DFT results

IrPtRu4W2 (Amm2) by HSE06 -> mean atomic volume 14.0 Å³/atom
Bi2IrMg6 (P31m), Mn replacing Ir (Mn_Ir), substitution level 1/6 by r2SCAN+rVV10 (remark: doubtful) -> total spin moment ms of the cell 3.381 μB
CoNi3Pt2 (P-3m1) by LDA -> magnetization M 0.72 μB per atom
CoLa6PtRh2 (R3), neutral Rh vacancy defect (Vac_Rh) (next to 1 Co and 6 La), 30-site supercell, all Δμ = 0 relative to the elemental phases by HSE06 (remark: doubtful: it includes the strain energy of another functional's geometry) -> E_f 1.75 eV